double perovskite OsCuSr$_{2}$O$_{6}$ | LDA | magnetic moment per atom: 0.00 μB/atom
TaNbFe2Co2Ga2 (P-4m2) | PBEsol | magnetic moment per atom: 0.25 μB/atom
TlHF$_{2}$ (I4/mcm), (1 0 0)-oriented surface, 11.7 Å film | PBEsol | surface energy γ: 0.15 J/m²
Bi$_{4}$GaIn$_{3}$ (P$\bar{4}$3m), Zn$_\text{Ga}$, 1 in 4 | PET-MAD-S 1.6 (machine-learned potential) | substitution energy E$_{sub}$: 0.00 eV
AlRuCrHf (F$\bar{4}$3m), (1 1 0)-oriented surface, 11.0 Å film | mBEEF | maximum site-projected spin moment: 3.574 μ_B
Ba2PdGa2 (C2/m), (010) surface, 8.6 Å film | PBEsol | electronic density of states near the Fermi level (within about 0.2 eV): 0.876 states/eV per atom
SnAg$_{5}$ (C2/m) | r²SCAN | lattice parameter along the a axis: 5.118 angstrom | lattice parameter b: 8.870 angstrom | lattice constant c: 5.115 angstrom | density ρ: 9.977 g/cm^3 | average nearest-neighbor distance ⟨d$_{NN}$⟩: 2.943 angstrom | conventional unit cell angle β: 109.4 degrees
RuOsTa$_{2}$ (C2) | r²SCAN | density ρ: 16.91 g/cm^3 | average nearest-neighbor distance ⟨d$_{NN}$⟩: 2.693 angstrom | mean bond length at the Ru site for 14-fold coordination: 2.938 angstrom | mean bond length at the Os site for 14-fold coordination: 2.938 angstrom
AlAu$_{2}$Zr$_{3}$ (Fd$\bar{3}$m), Li$_\text{Au}$, 1 in 8 | WC (remark: doubtful: the moment doesn't fit the electron count, so bands are partly filled on this k-mesh) | total magnetic moment per cell: 0.737 μ_B | maximum site-projected spin moment: 0.063 μ_B
Hf2CN (P4/nmm), (110) surface, 11.4 Å film | PBEsol | surface energy γ: 1.82 J/m²
Sc$_{4}$GaC$_{2}$Bi (P$\bar{6}$m2) | PET-OMat-S (machine-learned potential) | elastic modulus C$_{44}$: 46.56 GPa | Poisson's ratio (Hill): 0.227 | longitudinal wave velocity of the polycrystalline aggregate: 5.462 km/s | polycrystalline shear wave velocity: 3.247 km/s | θ$_{D}$^el: 406.4 K
Sn3O4 (Pbam), (100) surface, 7.3 Å film | PBEsol | average nearest-neighbor distance ⟨d$_{NN}$⟩: 2.107 angstrom | vertical distance between the film's topmost and bottommost nuclei: 5.393 angstrom | shortest interatomic distance: 2.042 angstrom
PdPt$_{3}$Se$_{8}$ (R$\bar{3}$m) | HSE06+D3(BJ) (remark: doubtful) | calculated band gap E$_{g}$: 0.30 eV
IrTaO$_{4}$ (C2/m) | PBEsol | atomic volume: 13.1 Å3/atom
SnIn$_{6}$Ba$_{2}$ (P$\bar{3}$m1) | PBEsol (remark: without LO-TO splitting) | maximum zone-center phonon frequency (no LO-TO splitting): 139 cm⁻¹
CoZrLiGe (F$\bar{4}$3m), neutral Ge$_\text{Li}$, 32-atom cell | r²SCAN | average outward breathing displacement of the defect's nearest neighbours: 0.064 angstrom | largest displacement magnitude among host-lattice atoms: 0.104 angstrom
NiPtFe (C2), (0 0 1)-oriented surface, 10.6 Å film | HSE03 (remark: doubtful: the run may have ended in a false, metastable or unconverged electronic or spin state) | electronic density of states near the Fermi level (within about 0.2 eV): 0.377 states/eV per atom | spin polarisation of the electronic states near the Fermi level: -29.59 % | maximum site-projected spin moment: 3.592 μ_B
Pt$_{6}$Ca$_{2}$Si$_{3}$ (P31m), Sn$_\text{Si}$, 1 in 9 | r²SCAN | lattice parameter along the a axis: 7.348 angstrom | lattice constant c: 4.213 angstrom | ⟨d$_{NN}$⟩ (dopant site, 5-fold coordination): 2.637 angstrom | ΔV$_{atom}$/V$_{atom}$: 2.200 %
Sc3RhAl3Sn2 (P-62m) | SevenNet-0 (machine-learned potential) | enthalpy of formation: -0.73 eV atom⁻¹
NbTi$_{2}$Mg (P4/mmm) | r2SCAN+SOC | electronic density of states near the Fermi level (within about 0.2 eV): 1.232 states/eV per atom | average band velocity magnitude at E$_{F}$: 2.647 10⁵ m/s
Zn$_{4}$Rh$_{2}$Mg$_{3}$ (C2/m), (1 0 0)-oriented surface, 4.2 Å film | r²SCAN | vacuum work function: 4.03 eV
InZnAsSe (R3m), (11$\bar{2}$0)-oriented surface, 16.7 Å film | HSE06 | average nearest-neighbor distance ⟨d$_{NN}$⟩: 2.496 angstrom | vertical distance between the film's topmost and bottommost nuclei: 15.53 angstrom | shortest interatomic distance: 2.437 angstrom
Al$_{3}$Cr, (0001)-oriented film, about 9 Å thick | HSE12s | magnetic moment per atom: 0.88 μB/atom
ReOCl$_{4}$ (I4), S$_\text{O}$, 1 in 5 | LDA (remark: doubtful: the moment doesn't fit the electron count, so bands are partly filled on this k-mesh) | total magnetic moment per cell: 4.806 μ_B | maximum site-projected spin moment: 0.630 μ_B
NdN (Fm$\bar{3}$m), (1 1 0)-oriented surface, 3.5 Å film | PBEsol+SOC | surface energy γ: 1.09 J/m²
PbTe$_{2}$ (Pnnm), (0 0 1)-oriented surface, 9.5 Å film | HSE06 | electron affinity (EA): 3.69 eV
MnWTa$_{2}$ (Fm$\bar{3}$m), (1 1 0)-oriented surface, 6.6 Å film | HSE06 (remark: doubtful) | vacuum work function: 4.83 eV
In$_{2}$LaKCl$_{6}$ (R3), neutral H$_\text{i}$, 30-atom cell, from the pure elements | LDA (remark: doubtful: it includes the strain energy of another functional's geometry) | defect formation enthalpy ΔH$_{f}$: 1.46 eV
Cu$_{4}$Pt (I4/m), (0 0 1)-oriented surface, 7.4 Å film | HSE06 (remark: doubtful: it includes the strain energy of another functional's geometry) | surface energy γ: 1.49 J/m²
PtSbAs (P2$_{1}$3), (0 0 1)-oriented surface, 6.2 Å film | PBEsol | ionization potential: 4.85 eV
CdZn4S2Se3 (R3m), (11-20) surface, 7.9 Å film | HISS | ionization potential: 6.82 eV
Nb$_{7}$Ti (I4/mmm), Hf$_\text{Nb}$ (site 1 of 3), 1 in 28 | r2SCAN+SOC | substitution energy E$_{sub}$: 0.32 eV